1. α-PbO2-type germanium dioxide, fluorine at the oxygen position (F_O), under the most favorable growth conditions for the defect: r2SCAN with HSE06 band edges formation energy (charge +1, Fermi level at VBM) -2.55 eV, formation energy (charge 0, Fermi level at VBM) 1.40 eV
2. tetragonal Ba₃GeO₅ in I4/mcm, oxygen vacancy (V_O), 4c site (0, 0, 0): r2SCAN with HSE06 band edges (remark: further charges may be stable; The perfect crystal gains by a distortion that a defect or a carrier set off in another calculation, so it is probably unstable at 0 K, and these numbers are for the undistorted form) (+2/+1) CTL above the VBM 2.74 eV, (+2/+1) CTL below the CBM 1.81 eV, (+1/0) CTL above the VBM 3.95 eV, (+1/0) CTL below the CBM 0.60 eV